CrLaSe₃ (Pnma, no. 62), (100) face, Se-terminated, with La beneath, from the bulk band edges | HSE06 | VBM depth below vacuum 5.30 eV
Dy4B4O11F2 (C2/c), (20-1) surface, ending in BOF over O, from the bulk band edges | HSE06 (remark: 4f levels left out) | VBM depth below vacuum 8.42 eV